{"compound": "AlN", "system": "pair made of germanium incorporated on the aluminum sublattice and carbon incorporated on the nitrogen sublattice (GeAl–CN), charge -1, spin 1/2, about Cs symmetry, nucleus: Al with 4 N at 1.88 to 1.90 Å, 5.23 Å from the atom with the most spin, mean of 2 alike", "method": "r2SCAN on HSE06 geometries", "remark": "this charge is never the stable one", "²⁷Al quadrupolar coupling constant [MHz]": 1.90, "net spin within the atom's Voronoi cell [electrons]": 0.003}
{"compound": "sapphire (Al2O3)", "system": "interstitial cobalt atom (Co_i), charge +1, spin 1, about S6 symmetry, nucleus: Al with 6 O at 1.84 to 2.01 Å and 1 Co at 2.18 Å, 2.18 Å from the atom with the most spin, mean of 2 alike", "method": "r2SCAN on HSE06 geometries", "²⁷Al quadrupolar coupling constant [MHz]": -5.76, "net spin within the atom's Voronoi cell [electrons]": -0.012}